{"compound": "α-Ga2O3 (R-3c) with 1.56 at.% of the Ga sublattice occupied by Zr (6.5×10^20 cm^-3)", "system": "periodic charge-neutral doping, pristine r2SCAN lattice constants, SOC not included", "method": "LAK on r2SCAN geometries", "remark": "the same calculation in HSE06 missed its lab check", "optical effective mass (undoped host with as many electrons in rigid bands) [m_e]": 0.377, "unscreened plasma energy (undoped host with as many electrons in rigid bands) [eV]": 1.54}